First-principles data

NbCuRhAl intermetallic (P4mm, tetragonal) by r2SCAN -> volume 14.2 Å³/atom
cobalt tungsten silicide (Co<sub>2</sub>WSi<sub>6</sub>) (C222, orthorhombic) by SCAN+rVV10 -> density of states within about 0.2 eV of the Fermi level 0.706 states/eV per atom
scandium cobalt iron germanide (ScCoFeGe<sub>2</sub>) (I-4m2, tetragonal), (001) biaxial strain, ε = -1.5% by PBEsol -> volume 14.2 Å³/atom
strontium magnesium zinc silicide (SrMgZnSi<sub>2</sub>) (I-4m2, tetragonal) by PBEsol -> elastic constant C33 114.2 GPa, elastic constant C44 46.91 GPa, Drude plasma energy (mean over directions) 3.056 eV, Drude plasma energy (in the basal plane) 3.108 eV, Drude plasma energy (along c) 2.950 eV, resistivity times mean free path, ρλ (mean over directions) 30.42 10⁻¹⁶ Ω m²